Simulation summary

At the DFT-HSE06 level, the tetragonal Ba₃In₂O₄S₂(101) surface in I4/mmm (8.4-Å-thick slab) shows a mean distance to the nearest neighbour of 2.391 Å, a distance between the film's outermost nuclei of 7.674 Å and a shortest distance between two atoms of 2.113 Å.
At the DFT-r2SCAN level, the (110) surface of BaSr3Cu2 in C2/m (12.5 Å film) shows a mean distance to the nearest neighbour of 2.889 Å, a distance between the film's outermost nuclei of 11.74 Å and a shortest distance between two atoms of 2.362 Å.
At the r2SCAN+rVV10 level, a nanosheet of monoclinic Ge₂I₆Sr in C2/m (2 ML) shows a mean distance to the nearest neighbour of 3.032 Å, a height between the outermost atoms of 10.83 Å and a mean spacing of the layers of 7.049 Å.
According to DFT-r2SCAN, the (10-10) surface of Sc2C in P-3m1 (5.7 Å film) has a mean distance to the nearest neighbour of 2.183 Å, a distance between the film's outermost nuclei of 4.343 Å and a shortest distance between two atoms of 2.153 Å.
According to DFT-PBEsol, a (110) film of Cs2TlVF6 (about 13 Å thick, with Cl for the outermost F) has a mean distance to the nearest neighbour of 2.259 Å, a height between the outermost atoms of 12.93 Å and a distance from a replaced site to the nearest atom of the rest of the film of 2.302 Å.
According to DFT-r2SCAN, the cubic AlRhRuSi(110) surface in F-43m (4.2-Å-thick slab) has a mean distance to the nearest neighbour of 2.454 Å, a distance between the film's outermost nuclei of 2.225 Å and a shortest distance between two atoms of 2.421 Å.
According to DFT-PBEsol, the (010) surface of UTi2O6 in C2/m (7.5 Å film) has a mean distance to the nearest neighbour of 1.889 Å, a distance between the film's outermost nuclei of 5.869 Å and a shortest distance between two atoms of 1.783 Å.
At the DFT-PBEsol level, a (110) film of NbO (about 10 Å thick, with Ta for the outermost Nb) shows a mean distance to the nearest neighbour of 2.000 Å, a height between the outermost atoms of 8.537 Å and a distance from a replaced site to the nearest atom of the rest of the film of 1.961 Å.
At the DFT-PBEsol level, the tetragonal CoY₂Zn(110) surface in P4/mmm (7.2-Å-thick slab) shows a mean distance to the nearest neighbour of 2.814 Å, a distance between the film's outermost nuclei of 4.786 Å and a shortest distance between two atoms of 2.615 Å.
According to DFT-r2SCAN, the rhombohedral AlGaLaPd(11-20) surface in R3m (4.2-Å-thick slab) has a mean distance to the nearest neighbour of 2.702 Å, a distance between the film's outermost nuclei of 2.417 Å and a shortest distance between two atoms of 2.526 Å.
According to DFT-PBEsol, the (100) surface of CrRh3 in I4/mmm (7.5 Å film) has a mean distance to the nearest neighbour of 2.541 Å, a distance between the film's outermost nuclei of 5.495 Å and a shortest distance between two atoms of 2.517 Å.
According to DFT-PBEsol, the orthorhombic CoCr₅(100) surface in Cmmm (7.9-Å-thick slab) (remark: doubtful) has a mean distance to the nearest neighbour of 2.384 Å, a distance between the film's outermost nuclei of 5.981 Å and a shortest distance between two atoms of 2.365 Å.
At the DFT-r2SCAN level, the tetragonal Cu₈Pd(100) surface in I4/mmm (7.6-Å-thick slab) shows a mean distance to the nearest neighbour of 2.482 Å, a distance between the film's outermost nuclei of 6.238 Å and a shortest distance between two atoms of 2.443 Å.
At the DFT-r2SCAN level, the cubic Co₂SiZn(110) surface in Fm-3m (7.9-Å-thick slab) shows a mean distance to the nearest neighbour of 2.364 Å, a distance between the film's outermost nuclei of 6.646 Å and a shortest distance between two atoms of 2.321 Å.
At the DFT-r2SCAN level, the tetragonal GaPd₂Y₂(100) surface in P4/mbm (11.2-Å-thick slab) shows a mean distance to the nearest neighbour of 2.784 Å, a distance between the film's outermost nuclei of 9.768 Å and a shortest distance between two atoms of 2.707 Å.
At the DFT-PBEsol level, the monoclinic MgSe₂(001) surface in C2/m (9.7-Å-thick slab) shows a mean distance to the nearest neighbour of 2.544 Å, a distance between the film's outermost nuclei of 7.265 Å and a shortest distance between two atoms of 2.484 Å.